Computed values

## tetragonal PtAu₅Ag₄ (P4/mmm, no. 123), (110) slab, film 8.1 angstroms in thickness
PET-OMat-S (machine-learned potential) results
surface formation energy: 0.94 J/m^2

## orthorhombic Y₃AlN (Cmcm, no. 63), (110) slab, film 13.6 angstroms in thickness
DFT (PBEsol) results
surface formation energy: 1.26 J/m^2